Q: What does transition-state theory on r2SCAN+rVV10 give for the reaction WF5* + H2 → WHF4* + HF on SiOCH-like methylated a-SiO2 (2.8 Si-CH3/nm², 1.4 OH/nm²) after WF6 has reacted with surface O-H to give surface O-WF5 and release HF (surface cell area 1.45 nm², p = 10 Pa) (remark: not checked against measurements; one patch of a glass that a learned potential made; the slab may have a lower form)?
A: The activation energy for reaction out of the adsorbed state from the Arrhenius equation at 250 °C is 1.73 eV, the log10 of the attempt frequency for reaction from the adsorbed state in s⁻¹ at 250 °C is 9.4, the log10 of the surface reaction rate constant relative to the adsorbed state, k in s⁻¹, T = 250 °C is -7.2, the log10 of the reverse rate constant in s⁻¹ at 250 °C is 9.5, the −kB d ln k_des/d(1/T) of the gaseous product at 250 °C is 0.32 eV and the log10 of the frequency factor for desorption of the gaseous product in s⁻¹ at 250 °C is 15.8.

Q: What does r²SCAN give for N/Ir(100) (fcc) with one N adatom per cell (slab supercell with a 118 Å² surface area per side)?
A: The avg. Ir-N bond length, deposit–substrate is 2.09 angstrom.

Q: What does HSE06 on r2SCAN geometries give for an O atom (bonded to 1 In, 1 Ga and 2 Zn; 2.90 Å from the defect) at an O vacancy holding one H (charge +1; as H on metal; the missing O was bonded to 3 In and 1 Zn; nearest metals In at 2.1 Å, In at 2.3 Å, In at 2.4 Å, Zn at 2.4 Å and Zn at 3.0 Å) in amorphous InGaZnO4 (remark: such values missed their lab check; a learned potential made the glass)?
A: The oxygen-17 quadrupolar coupling C_Q is 4.20 MHz.

Task: estimate the HSE06-D3(BJ)//r2SCAN+rVV10 result for the reaction Cl* + Ge2H6 → H* + GeH2(GeH3)Cl on 2×1-reconstructed Si(100) with both atoms of each dimer terminated by one Cl apiece (1.18 nm² supercell) (remark: not checked against measurements).
Answer: reaction energy to the adsorbed products, relative to the separated reactants 0.02 eV, reaction energy between isolated reactants and isolated products 0.25 eV and byproduct desorption energy, E_des 0.23 eV

Task: estimate the r2SCAN+rVV10 result for an isolated bromine atom on freestanding graphene with a one-ring, six-atom nanopore whose 6 rim carbons are replaced by nitrogen (at the transition state for permeation).
Answer: distance from the midplane of the sheet 0.00 angstrom, net atomic charge of Br from Bader analysis 0.18 e, magnetic moment in the PAW sphere of Br 0.88 μB, shortest distance between the guest Br and the N atoms of the sheet 2.84 angstrom and maximum displacement d_max of any atom in the sheet 0.03 angstrom

Task: estimate the ωB97M-V//r2SCAN+rVV10 result for PCl3 adsorbed on amorphous Al2O3 with 7.2 OH per nm² (1.11 nm² cell) (remark: not checked against measurements; includes a surface proton's move; one patch of a glass that a learned potential made; the slab has a lower form).
Answer: ΔE_ads for the molecularly adsorbed state (negative = stable) -0.77 eV

Task: estimate the transition-state theory on rev-vdW-DF2//r2SCAN+rVV10 result for the reaction [CH3S]* + HfCp(NMe2)3 → NMe2* + [CH3S]Hf(C5H5)(NMe2)2 (HfCp(NMe2)3 = (cyclopentadienyl)tris(dimethylamido)hafnium) at a full inhibitor layer of methanethiol (bound by MeSH → CH3S* + ½ H2; 6.3 per nm²) on bare Ru(0001) (1.57 nm² cell, gas at 10 Pa) (remark: not checked against measurements; from a constrained structure, not a true saddle; with estimated vibrations).
Answer: log10 of the surface reaction rate constant relative to the adsorbed state, k in s⁻¹, T = 250 °C -22.4

Task: estimate the r²SCAN result for a Zn atom (neighbours O at 1.91, 1.96, 2.06 and 2.07 Å; nearest metal Zn at 2.64 Å; 4.39 Å from the defect) at an O vacancy holding one H (charge 0; as H on metal; the missing O was bonded to 2 Ga and 2 Zn; nearest metals Ga at 1.6 Å, Ga at 1.7 Å, Zn at 2.1 Å, Zn at 2.4 Å and Zn at 2.9 Å) in amorphous Ga-Zn-O with Ga:Zn = 1:1 (remark: a learned potential made the glass; this form is never the stable one in HSE06).
Answer: local s spin magnetization inside the PAW sphere 0.007 electrons, l = 1 projected spin population in the atom's PAW augmentation sphere 0.004 electrons and nd↑ − nd↓ in the atom's PAW sphere 0.000 electrons

Q: What does B2GP-PLYP-D3(BJ)//ωB97X-D3(BJ) give for the gas-phase dissociative ionization e⁻ + YCl2(OiPr) → YCl2⁺ + OiPr + 2 e⁻ (remark: not checked against measurements)?
A: The thermodynamic energy threshold E_thr at 0 K is 11.77 eV.

Q: What does LAK on r2SCAN geometries give for a Zn atom (bonded to 4 O; 3.35 Å from the defect) at interstitial H (charge -1; as a hydroxyl; nearest metals Ga at 2.5 Å, Zn at 2.5 Å, Ga at 2.6 Å, In at 3.0 Å and Zn at 3.4 Å) in amorphous In-Ga-Zn-O (In:Ga:Zn = 1:3:2) (remark: such values missed their lab check; a learned potential made the glass; metals trap two of the electrons, and in HSE06 such forms are almost never as stable as charge +1)?
A: The C_Q (e²qQ/h) of ⁶⁷Zn is -9.1 MHz.

Q: What does PBEsol give for N1 Ti1 (Fm-3m) (stretched equally in all directions within (111), thickness unconstrained) (remark: past the first instability in r2SCAN)?
A: The mean in-plane true stress σ∥ (biaxial ε = 19%) is 53.7 GPa and the mean in-plane true stress σ∥ (biaxial ε = 20%) is 37.8 GPa.

Q: What does transition-state theory on rev-vdW-DF2//r2SCAN+rVV10 give for the reaction [C4H9O3P]H* + Mo(NtBu)2(NMe2)2 → [C4H9O3P]Mo(NtBu)2(NMe2)* + HNMe2 (Mo(NtBu)2(NMe2)2 = bis(tert-butylimido)bis(dimethylamido)molybdenum) at a full inhibitor layer of butylphosphonic acid (bound by BuPO3H2 → PC4H10O3* + ½ H2; 5.9 per nm²), less one molecule per cell, on bare Mo(110) (1.54 nm² cell, gas at 10 Pa) (remark: not checked against measurements; from a constrained structure, not a true saddle; the final products' energy is unknown; the reference layer relaxed to a lower form; with estimated vibrations)?
A: The log10(r_net / s⁻¹) per site at 150 °C, competing reactions neglected is -56.2, the log10(r_net / s⁻¹) per site at 250 °C, competing reactions neglected is -46.7 and the log10(r_net / s⁻¹) per site at 350 °C, competing reactions neglected is -40.2.

Task: estimate the PBEsol at r2SCAN's lattice result for the (C(O)–Mg(Hf)) defect complex in ordered Hf0.5Zr0.5O2 (Pc) (polar o-phase, alternating Hf/Zr (001) layers, q = +2, 3-coordinate O site, defect point group C1).
Answer: mean separation of the defect's carbon atom from 2 neighbouring oxygen atoms 1.313 angstrom

Task: estimate the r²SCAN result for wurtzite-structure GaN containing 8.33 at.% zinc and 8.33 at.% titanium relative to total cations (zero stress, single Ga40Zn4Ti4N48 SQS, homogeneous polarization switching via the nonpolar h-BN-like phase) (remark: not checked against measurements).
Answer: activation barrier for ferroelectric switching 380.9 meV per formula unit, energy of the switched state referenced to the as-built state, dopants staying on the same sites 1.7 meV per formula unit and spontaneous polarisation along c, taken as half the switched charge 131.2 μC cm⁻²

Q: What does r²SCAN give for a free-standing [100] NW (diameter 0.62 nm) of As1 Ta1 (I41md) (6 atoms/cell, cell formula Ta3As3) (remark: not checked against measurements)?
A: The excess energy with respect to bulk at 0 K is 0.949 eV/atom and the (E − E_bulk)/A at 0 K (A the nominal surface area) is 1.36 J/m^2.

Task: estimate the r2SCAN+rVV10 result for a freestanding (110)-oriented nonpolar Pbcn HfO2 thin film with a thickness of 4 cation layers (hkl in the 4.9 × 5.7 × 5.2 Å cell setting, 2 H2O/39 Å² adsorbed on each face) (remark: not checked against measurements; sensitive to the arrangement of H; the k-mesh can miss a band edge).
Answer: EA (bulk band edge, mean of both faces) 2.01 eV

Task: estimate the HSE06 result for an O vacancy in a sandwich of amorphous HfO2 between TaN(001) electrodes (N = 8.0×10¹³ cm⁻², 2.1 Å from the electrode's outermost plane at interface 1, site with 3 Hf and 1 Ta bonds) (remark: one site in one model; not checked against measurements).
Answer: formation energy at the metal gate Fermi level, chemical potential from O2 molecules 6.15 eV, E_scav(O), this site → interstitial in the electrode interior (negative = exothermic) 5.62 eV, oxygen scavenging energy of this site, with the O filling an existing N vacancy of the electrode (negative = favorable) 4.61 eV and ΔE(O: this site → nearer interface), negative if favorable 1.11 eV

Task: estimate the optB88-vdW//rev-vdW-DF2 result for W(C6H6)2(g) + 2 SiH3CH3(g) → WSi2(s) + 7 C2H2(g) + 5 H2(g) (remark: this method missed its lab check, putting depositions too far uphill).
Answer: electronic energy of reaction 14.41 eV, reaction free energy ΔG(T = 200 °C, pi = 1 bar for each gas) 7.03 eV, reaction free energy ΔG(T = 300 °C, pi = 1 bar for each gas) 5.72 eV and reaction free energy ΔG(T = 400 °C, pi = 1 bar for each gas) 4.38 eV

Q: What does rev-vdW-DF2 give for the reaction Al(EtCp)Cl* → AlCl* + (EtCp)* on Al/Ir-terminated IrAl(110) (remark: this method missed its lab check)?
A: The activation barrier relative to the adsorbed reactant is 0.27 eV.

Task: estimate the PBEsol ΔSCF on r2SCAN+rVV10 geometries result for a Y atom (bonded to 15 C) of gaseous tris(methylcyclopentadienyl)yttrium (Y(MeCp)3) (isolated gas-phase molecule) (remark: its lab check passed, but lacked some of these elements; less sure for a transition metal in a compound).
Answer: core-level Y 3d5/2 binding-energy shift (relative to Y bonded to 15 C in gaseous YCp3) -0.31 eV

Task: estimate the LDA result for (Ba, Ta) co-doped monoclinic Hf0.5Zr0.5O2 (P21/c) with 6.25% Ba and 12.5% Ta on the cation sites (stress-free, Hf13Zr13Ta4Ba2O64 SQS supercell, one configuration) (remark: not checked against measurements).
Answer: theoretical bandgap energy (counting any defect levels) 3.14 eV

Q: What does TASK on r2SCAN geometries give for InAs (F-43m) with Te replacing 3.7% of the As atoms (6.6×10²⁰ cm⁻³) (regular array of uncharged dopant atoms, r2SCAN+rVV10-optimized cell of the undoped host, spin-orbit effects omitted) (remark: the same calculation in HSE06 missed its lab check)?
A: The theoretical change in the gap between the host-like VBM and CBM on doping is 0.027 eV.

Task: estimate the B3LYP-D4/C-PCM result for the fifth transition state in the aqueous cleavage of the Si-N bond of Si(NH2)3-N(SiH3)2 (a cluster model of silicon nitride) by water (helped by HF) (3 further explicit waters, etchant at 1 mol/L, associative path; at this point: 2 H transfers).
Answer: Si–N distance to the leaving group 1.825 angstrom and imaginary frequency magnitude 1077 cm^-1